r2SCAN run on Σ29 (423)[11-2] symmetric tilt grain boundary in bcc W (remark: not checked against measurements) finished: W_sep = 5.12 J m-2
PBEsol run on Σ37 (750)[001] symmetric tilt grain boundary in fcc Rh (remark: not checked against measurements) finished: W_sep = 4.36 J m-2
PBEsol run on the Σ17 (334)[1-10] symmetric tilt grain boundary in fcc Cu (remark: not checked against measurements; a lower structure may exist; may depend on the cell's size) finished: W_sep = 2.98 J m-2